DFT results

amorphous In-Zn oxide (In:Zn = 2:1), In atom (bonded to 5 O at 2.06 to 2.14 Å), defect-free, quenched sample 7 by r2SCAN with semicore states (remark: such values missed their lab check, which had only other elements; a learned potential made the glass) => quadrupole coupling C_Q of ¹¹⁵In 167 MHz